Calculations on trigonal BaSi₂ (-0.75% equibiaxial strain in (11-20)) with r2SCAN+SOC yield a density of states within about 0.2 eV of the Fermi level of 0.290 states/eV per atom, a mean Fermi velocity of 5.687 10⁵ m/s, an energy relative to the unstrained cell of 1.027 meV/atom and a mean in-plane stress, positive in tension of -0.855 GPa.

Calculations on TiAu4 (space group I4/m) with r2SCAN+SOC yield a density of states within about 0.2 eV of the Fermi level of 0.624 states/eV per atom.

Calculations on NbZr₂ (space group P6/mmm, hexagonal) (at the lattice parameters of HfZr₂) with r2SCAN+D3(BJ)-ATM yield a density of states within about 0.2 eV of the Fermi level of 1.292 states/eV per atom and a mean Fermi velocity of 3.299 10⁵ m/s.

Calculations on BaAuSn₃ (space group I4mm, tetragonal) with r2SCAN yield a density of states within about 0.2 eV of the Fermi level of 0.243 states/eV per atom.

Calculations on Cu₂Sn₃ (space group P-3m1, trigonal) with r2SCAN yield a density of states within about 0.2 eV of the Fermi level of 0.381 states/eV per atom.

With r2SCAN+D3(BJ), we obtain for SiGe₄C (space group P3m1, trigonal) a density of states within about 0.2 eV of the Fermi level of 0.071 states/eV per atom.

With MS2, we obtain for CsCl-type RuSi (space group Pm-3m, cubic) (under uniaxial strain of -3.6% in the [111] direction, other dimensions fixed) a density of states within about 0.2 eV of the Fermi level of 0.101 states/eV per atom.

Calculations on TaRhPt₂ (space group P4/mmm, tetragonal) with r2SCAN+rVV10+SOC yield a density of states within about 0.2 eV of the Fermi level of 0.246 states/eV per atom and a mean Fermi velocity of 3.568 10⁵ m/s.

With MS2, we obtain for MoN (space group P6₃/mmc, hexagonal) (under uniaxial strain of +0.75% in the [0001] direction) a density of states within about 0.2 eV of the Fermi level of 0.351 states/eV per atom, an energy relative to the unstrained cell of 1.128 meV/atom and a uniaxial stress, positive in tension of 5.048 GPa.

Calculations on B2 PdIn with TM yield a density of states within about 0.2 eV of the Fermi level of 0.324 states/eV per atom and a mean Fermi velocity of 10.57 10⁵ m/s.

With PBEsol+SOC, we obtain for Pt2Si (space group P-62m) a density of states within about 0.2 eV of the Fermi level of 0.216 states/eV per atom.

Calculations on TiCuZnSn (space group Pmmm) with vdW-DF-C09 yield a density of states within about 0.2 eV of the Fermi level of 0.422 states/eV per atom and a mean Fermi velocity of 4.777 10⁵ m/s.